Na₂PdSe₂ (space group Cmc2₁, No. 36), at 300 K by r2SCAN meta-GGA => median speed (heat carriers along the worst direction) 1.2 km/s, median lifetime (heat carriers along the worst direction) 8.5 ps